First-principles data

Q: What does HSE06-D3(BJ)//r²SCAN+rVV10 give for a neutral Sb atom on Si's site in Br/Si(001)-(2×1) (A = 2.36 nm² per surface cell) (remark: r2SCAN+rVV10 missed its lab check; its electronic state is in doubt)?
A: The energy change on moving the atom from the ninth layer to the top layer is 0.04 eV, the E_seg(9→2), negative = favourable is -0.04 eV, the layer-9-to-layer-3 segregation energy, inter-row position, negative values favour segregation is -0.02 eV, the segregation energy from layer 9 to layer 3 (beneath a dimer row), negative if favorable is 0.07 eV, the energy of the atom in the fourth layer between the dimer rows relative to the ninth layer is -0.08 eV and the segregation energy from layer 9 to layer 4 (beneath a dimer row), negative if favorable is 0.10 eV.

Q: What does r²SCAN+rVV10 give for a neutral Al atom on Ge's site in clean Ge(001)-2×1, strained by −3.0% in its plane (1.20 nm² cell) (remark: this method missed its lab check)?
A: The energy change on moving the atom from the ninth layer to the top layer is -0.33 eV, the E_seg(9→2), negative = favourable is -0.07 eV, the layer-9-to-layer-3 segregation energy, inter-row position, negative values favour segregation is -0.21 eV, the segregation energy from layer 9 to layer 3 (beneath a dimer row), negative if favorable is -0.15 eV, the energy of the atom in the fourth layer between the dimer rows relative to the ninth layer is -0.08 eV and the segregation energy from layer 9 to layer 4 (beneath a dimer row), negative if favorable is 0.06 eV.